Simulation summary

Pb$_3$AgK$_5$I$_{12}$ (P1)
functional: HSEsol
magnetization M: 0.00 μB/atom

NaSi$_6$N$_4$ (P1)
functional: r²SCAN
K$_0$: 141 GPa

Hf$_8$BC$_3$N$_4$(01-12) slab (R-3m)
functional: learned potential, on a structure that it relaxed and DFT didn't
machine-learning force field (MLFF) adsorption energy ΔE$_{ads}$ of H at a geometry relaxed only with the MLFF: -0.47 eV
machine-learning force field (MLFF) adsorption energy ΔE$_{ads}$ of N at a geometry relaxed only with the MLFF: -0.81 eV
MLIP-predicted adsorption energy difference (H minus N) at the MLIP-optimized geometry without DFT reoptimization: 0.34 eV

Pa$_4$N$_5$Te$_3$(010) slab (Cmcm)
functional: r²SCAN
E$_{vac}$ − E$_F$: 5.91 eV

BiLaO$_4$ (C2/c)
functional: r²SCAN
calculated smallest valence-to-conduction band separation at the same k-point: 1.51 eV
calculated band gap with SOC: 1.48 eV

Ti6RhIn (Pm-3)
functional: r²SCAN
formation energy from the elements: -0.28 eV per atom

CuSeO4 (P-1), (001) surface
functional: r²SCAN+U+rVV10
IP: 8.03 eV

Ta3SiP3 (Imm2), no spin
functional: r²SCAN
calculated bandgap energy: 0.00 eV

NbHf$_2$O$_2$N$_3$(110) slab (Cmcm)
functional: r²SCAN
specific surface energy: 1.05 J/m2

PtNi$_2$Ba$_3$O$_9$ (P6$_3$/mmc)
functional: r²SCAN+U
magnetization M: 0.00 μB/atom

TcSn$_2$La$_{12}$SrO$_{24}$ (P1)
functional: r²SCAN
shear modulus μ: 36 GPa
Young's modulus (Y): 98 GPa

TaGa$_2$Zn$_4$SbN$_8$ (Pm)
functional: r²SCAN
ρ: 6.85 g/cm³
energy of cohesion: 4.17 eV per atom

Sn$_{12}$Pt$_{11}$ZnTe$_{12}$ (P1)
functional: r²SCAN+rVV10
ρ: 10.24 g/cm³
energy above the convex hull of competing phases: 42 meV/atom
energy of cohesion: 4.43 eV per atom
density of states at the Fermi energy: 0.22 per eV per atom

Cd2Sn2Sb3P (C2)
functional: r²SCAN+rVV10
formation energy from the elements: -0.06 eV per atom

BaLa5Te6 (P4/nmm)
functional: r²SCAN+rVV10
ρ: 6.31 g/cm³
energy above the convex hull of competing phases: 29 meV/atom
energy of cohesion: 5.06 eV per atom
density of states at the Fermi energy: 0.59 per eV per atom

Al$_{14}$V(111) slab (P4$_2$/mnm)
functional: r²SCAN
specific surface energy: 1.02 J/m2

wolframite-type TaInO$_4$
functional: r²SCAN
magnetization M: 0.00 μB/atom

ThCu (Cmcm)
functional: r²SCAN
K$_0$: 77 GPa

Ni$_2$Pr$_2$I (P6$_3$/mmc)
functional: r²SCAN
V/N: 25.3 Å³ per atom

TaBr$_3$ (Pm-3m)
functional: r²SCAN+rVV10
V/N: 32.2 Å³ per atom

CdCu$_2$SiS$_4$(001) slab (I-42m)
functional: r²SCAN
IP: 5.11 eV

FeMn$_2$NaO$_6$ (C2/m)
functional: r²SCAN+U
average surface energy of the equilibrium crystal shape: 0.71 J/m2
fraction of the Wulff shape covered by the predominant {hkl} family: 48 %
degree of flatness of the equilibrium particle shape: 2.52
elongation of the crystal's equilibrium form: 1.01
particle sphericity from the Wulff construction: 0.78
5 nm particle formation energy: -1.773 eV per atom

LaBaHOF$_2$ (P2$_1$/m)
functional: r²SCAN+rVV10
formation energy from the elements: -3.28 eV per atom

Mo$_3$N$_4$(0001) slab (P6$_3$/mmc)
functional: r²SCAN+rVV10
E$_{vac}$ − E$_F$: 7.08 eV